{"compound": "Ca2ZrO4", "space_group": "Pbam", "system": "(010) surface plane, t_film = 9.8 Å", "method": "PBEsol", "ionization potential [eV]": 5.08}
{"compound": "HgTeSe2", "space_group": "C2/m", "system": "2D slab, 5-layer", "method": "rVV10", "electron affinity [eV]": 4.86}
{"compound": "Sc4Zr5", "space_group": "I4/mmm", "system": "(101) surface plane, t_film = 8.1 Å", "method": "r2SCAN", "density of states within about 0.2 eV of the Fermi level [states/eV per atom]": 1.253}
{"compound": "Bi3Se4", "space_group": "R-3m", "system": "Ca substituting for Bi (site 2 of 2), 1 in 12", "method": "rVV10", "density of states within about 0.4 eV of the Fermi level [states/eV per atom]": 0.347}
{"compound": "MgIn6Sn2", "space_group": "P-3m1", "method": "LDA", "formation energy [eV per atom]": -0.01}
{"compound": "SrCa2Zn3", "space_group": "P4/mmm", "method": "mTASK", "density of states within about 0.2 eV of the Fermi level [states/eV per atom]": 0.615}
{"compound": "ordered Mg0.4Cd0.6S0.8Se0.2", "space_group": "Imm2", "method": "PET-OMat-S (machine-learned potential)", "lowest optical phonon at the zone centre (negative if imaginary) [cm⁻¹]": 40.07}
{"compound": "Ba3Nb2CrO9", "space_group": "P-3m1", "method": "HSE06", "net magnetic moment [μB per atom]": 0.13}